Calculated properties

Q: What does GGA-PBEsol give for a platinum adatom on copper (110) (remark: the same calculation in r2SCAN+rVV10 missed its lab check on barriers)?
A: The lowest hopping diffusion barrier is 0.515 eV, the activation energy for adatom hopping in the second easiest direction is 2.134 eV and the adatom–surface atom exchange barrier, E$_{ex}$ is 0.323 eV.

Q: What does DFT-LDA give for Y-doped wurtzite ZnO with Y on 12.5% of cation sites and charge-compensating vacancies on 6.25% of cation sites (zero external stress, random alloy modelled by one Zn$_{39}$Y$_6$O$_{48}$ SQS) (remark: the same calculation in r2SCAN+rVV10 missed its lab check)?
A: The electronic dielectric constant in the basal plane is 4.62 and the optical dielectric constant along the c-axis is 4.71.

Q: What does PBEsol ΔSCF on r2SCAN+rVV10 geometries give for a surface Ga atom (bonded to 3 O, and to N of the adsorbate; 0.1 Å below the adsorbate-free surface's top heavy atom; one of 2 alike) beside intact adsorbed SiMe2(NMe2)2 on β-Ga$_2$O$_3$ (010) surface without adsorbates (surface coverage 0.73 nm⁻²) (remark: its lab check passed, but had no case like this; the surface is metastable, as it has a lower form; at best metastable, as a reacted form is lower)?
A: The Ga 2p3/2 relative binding energy (substrate line set to zero) is 0.04 eV.

Task: estimate the DD-r2SCAN result for the (Mg$_{Al}$–Zr$_{Al}$) defect complex in AlN (most stable geometry for each charge state) (remark: not checked against measurements).
Answer: lowest principal elastic dipole moment at charge +1 and E$_F$ = E$_v$ (positive sign: defect expands the lattice) 16.9 eV, intermediate principal value of the elastic dipole tensor (positive = expansive) for charge state +1, Fermi level at the VBM 19.8 eV and elastic dipole tensor, max. principal value (q = +1, E$_F$ at VBM, > 0 for expansion) 20.0 eV